Calculated properties

Compound; Space group; Case; Theory; Cell volume per atom [Å3/atom]
C6 Ta5 W1; Cmmm; ε_[001] = -1%, uniaxial; PET-OMAD-S (machine-learned potential); 10.8
Cu1 Ga1 Si1; P42/mmc; -; PBE; 16.4